At the r2SCAN level, tetragonal LaRuAl₄Si₂ (No. 123) shows a number of 5d electrons per lanthanum atom in filled states of 2.2, an occupied La 5d band center relative to the Fermi level of -3.20 eV, a number of 4f electrons per lanthanum atom in filled states of 0.2, an occupied La 4f band center relative to the Fermi level of -1.57 eV, a number of 4d electrons per ruthenium atom in filled states of 7.8 and an occupied Ru 4d band center relative to the Fermi level of -2.56 eV.
According to r2SCAN, monoclinic Li₅AgS₃ (No. 15) has a number of 4d electrons per silver atom in filled states of 9.9, a VBM-referenced center of mass of the occupied Ag 4d partial DOS of -3.28 eV, a number of 3p electrons per sulfur atom in filled states of 5.3 and a VBM-referenced center of mass of the occupied S 3p partial DOS of -2.17 eV.